Simulation summary

[PET-OMAD-S (machine-learned potential)] monoclinic Ti2PtNiGe2 in Pm, monoclinic, neutral vacancy on the Pt sublattice (site 2 of 4), 48-atom cell, from the pure elements: E_form = 2.65 eV
[HSE06] TiAlN2 in I-42d, neutral Al vacancy, 32-atom cell, from the pure elements (remark: doubtful: it includes the strain energy of another functional's geometry): E_form = 1.51 eV
[optPBE-vdW] tetragonal Cu2MnGeSe4 in I-42m, tetragonal, neutral O interstitial, 32-atom cell, from the pure elements (remark: doubtful: it includes the strain energy of another functional's geometry): E_form = -0.21 eV
[PBEsol] tetragonal AgSn2 in I4/mmm, tetragonal, neutral vacancy on the Sn sublattice, 27-atom cell, Ag-rich: E_form = 0.66 eV
[HSE06] YAuBi2 in P4/mmm, neutral Au-on-Y antisite, 32-atom cell, from the pure elements (remark: doubtful: it includes the strain energy of another functional's geometry): E_form = 2.94 eV
[PBEsol] Ca2Pt3CuAl4 in P-4m2, neutral Ca-on-Pt antisite (5-fold site), 30-atom cell, from the pure elements (remark: doubtful: it relaxed to a cell whose proportions differ from the given one's by over 8%): E_form = 4.02 eV
[PET-OMat-S (machine-learned potential)] trigonal Hf2TaS5Te in P3m1, trigonal, neutral vacancy on the S sublattice (site 4 of 5), 36-atom cell, from the pure elements (remark: doubtful: it includes the strain energy of another functional's geometry): E_form = 3.55 eV
[HSE06] Pb3Hf2TiO9 in P3m1, neutral Ti-on-Pb antisite (site 1 of 3), 30-atom cell, from the pure elements (remark: doubtful: it includes the strain energy of another functional's geometry): E_form = -1.22 eV
[LDA] cubic Np3Se4 in I-43d, cubic, neutral vacancy on the Np sublattice, 28-atom cell, Np-rich (remark: doubtful: it includes the strain energy of another functional's geometry): E_form = 0.15 eV
[optB88-vdW] trigonal Ba3LaSn2O9 in P-3m1, trigonal, neutral vacancy on the Ba sublattice (site 1 of 2), 30-atom cell, from the pure elements (remark: doubtful: it includes the strain energy of another functional's geometry): E_form = 9.86 eV
[mBEEF] monoclinic Ag3TeS3 in P21/m, monoclinic, neutral antisite Te on the Ag sublattice (5-fold site), 28-atom cell, from the pure elements (remark: doubtful: it includes the strain energy of another functional's geometry): E_form = 1.02 eV
[vdW-DF3-opt2] orthorhombic Sr5Ag2In in Fmmm, orthorhombic, neutral antisite In on the Ag sublattice (site 2 of 2), 32-atom cell, from the pure elements (remark: doubtful: it includes the strain energy of another functional's geometry): E_form = -0.15 eV
[r²SCAN+rVV10] trigonal Sr3Fe2GaO9 in P-3m1, trigonal, neutral vacancy on the Sr sublattice (site 1 of 2), 45-atom cell, from the pure elements: E_form = 9.62 eV
[r²SCAN+D3(BJ)] monoclinic ordered SnS0.75SeTe0.25 in Pm, monoclinic, neutral antisite S on the Se sublattice (site 2 of 4), 24-atom cell, from the pure elements: E_form = -0.22 eV
[rVV10] monoclinic CuZrI6 in C2, monoclinic, neutral vacancy on the Zr sublattice, 32-atom cell, from the pure elements (remark: doubtful): E_form = 5.89 eV
[HSE06] rhombohedral Mo6AgSe8 in R-3, rhombohedral, neutral vacancy on the Se sublattice (next to 1 Ag and 3 Mo), 30-atom cell, from the pure elements (remark: doubtful: it includes the strain energy of another functional's geometry): E_form = 2.39 eV
[PET-OMat-S+D3(BJ) (machine-learned potential)] Cd4Hg3S6Se in R3m, neutral Hg vacancy (next to 1 S and 3 Se), 42-atom cell, from the pure elements: E_form = 1.73 eV
[LAK] trigonal MgCd5S4Te2 in P3m1, trigonal, neutral vacancy on the Te sublattice (next to 1 Cd and 3 Mg), 36-atom cell, from the pure elements (remark: doubtful: it includes the strain energy of another functional's geometry): E_form = 2.47 eV
[r²SCAN] orthorhombic ordered In0.125Ga0.25Al0.625N in C222, orthorhombic, neutral antisite Al on the Ga sublattice, 32-atom cell, from the pure elements: E_form = -1.96 eV
[vdW-DF3-opt2] hexagonal Sc10Ge3Te3 in P-62m, hexagonal, neutral antisite Sc on the Te sublattice, 32-atom cell, from the pure elements (remark: doubtful: it includes the strain energy of another functional's geometry): E_form = 3.26 eV
[HSE06] orthorhombic CsKZnSn in Ama2, orthorhombic, neutral vacancy on the Zn sublattice, 32-atom cell, from the pure elements (remark: doubtful: it includes the strain energy of another functional's geometry): E_form = 0.95 eV
[PBEsol] trigonal Sr2OsO6 in P-3, trigonal, neutral vacancy on the O sublattice, 27-atom cell, from the pure elements: E_form = 1.32 eV
[r²SCAN] cubic Sc2RhZn in Fm-3m, cubic, neutral vacancy on the Rh sublattice, 32-atom cell, from the pure elements: E_form = 2.68 eV
[r²SCAN] tetragonal Ba2Au4Ga3Sn in P-4m2, tetragonal, neutral vacancy on the Ga sublattice (4-fold site), 30-atom cell, from the pure elements: E_form = 0.41 eV